DFT results

formula; case; theory; remark; result
Si; O-Se pair (Oᵢ–Se_Si), charge 0, Cs symmetry, local vibrational mode: the highest of 2, an asymmetric Si-O-Si stretch; HSE06 at r2SCAN's lattice; -; harmonic frequency calculated in the 64-atom host supercell with one k-point 1127 1/cm
amorphous SiO₂ surface carrying 4.1 × 10¹⁴ OH/cm²; "band of the Si-O stretch of O bonded to two Si (mixed with the O-Si stretch of SiH3 bonded to O; umbrella of SiH3 bonded to O; one mode per cell) at the reacting site before the step O-H* + O-SiH3* → (O)2SiH2* + H2 (earlier: SiH3(NiPr2) binds at O-H and loses NiPr2 as HNiPr2), 1.5 nm² supercell"; rev-vdW-DF2; "such values missed their lab check in r2SCAN+rVV10; one small patch, and a learned potential made the glass"; band position (harmonic approximation) 1025 1/cm